Simulation summary

* Sn<sub>2</sub>AlCo<sub>2</sub> (P-3m1): PBEsol+DMFT highest long-lived on-site d-electron moment in the paramagnetic (PM) phase 0.082 Bohr magnetons, max. instantaneous d moment 1.323 Bohr magnetons, quasiparticle mass enhancement factor m*/m<sub>b</sub> 1.290
* C<sub>3</sub>H<sub>7</sub>PO<sub>2</sub> (P-1), at 3 GPa: r2SCAN+D3(BJ) directionally averaged hole effective mass (harmonic mean) 1.743 m₀
* InScBr<sub>6</sub> (Fm-3m): DFT-PBEsol frequency of the lowest Γ-point optical mode (negative values denote imaginary frequencies) -47.25 cm⁻¹, birefringence (n<sub>e</sub> − n<sub>o</sub>) 0.000
* AgNiMg<sub>2</sub> (Fm-3m): HSE12s computed VBM–CBM gap 0.00 eV
* HgZnMg<sub>2</sub>SSe<sub>3</sub> (Pm), at 2 GPa: DFT-PBEsol average electron effective mass 0.10 m₀
* Ni5Ag2Sb (I4/mmm): DFT-PBEsol volume per atom 12.9 Å³ per atom
* GaIn<sub>7</sub>Se<sub>4</sub>S<sub>4</sub> (P3m1), -0.75% uniaxial strain along [0001]: PET-OMat-S+D3(BJ) (machine-learned potential) volume per atom 27.1 Å³ per atom
* VSc<sub>2</sub>PO<sub>8</sub> (Amm2): SevenNet-0 (machine-learned potential) (remark: without LO-TO splitting) highest Γ-point phonon frequency 1036 cm⁻¹
* TiAgCoCu (Pmmm): DFT-PBEsol density 8.715 g/cc, avg. NN distance r<sub>NN</sub> 2.498 Å, lattice parameter along the a axis 3.223 Å, cell parameter along the b axis 3.818 Å, c-axis lattice parameter 4.307 Å, average Ag-site bond length (12 nearest neighbors) 2.689 Å
* PbSn2S3 (P-3m1), -0.75% uniaxial strain along [1-100]: TPSS computed VBM–CBM gap 0.00 eV
* Hg<sub>2</sub>Pb<sub>3</sub>Te<sub>5</sub> (R-3m): DFT-r2SCAN electronic DOS in a window of about ±0.2 eV centered on the Fermi energy 0.179 states/eV per atom
* CdLi<sub>2</sub>SiS<sub>2</sub>Se<sub>2</sub> (Cc), -0.75% biaxial strain in the (001) plane: DFT-r2SCAN maximum first-shell Li–neighbour separation r<sub>max</sub> 2.530 Å, (001) out-of-plane strain 0.439 %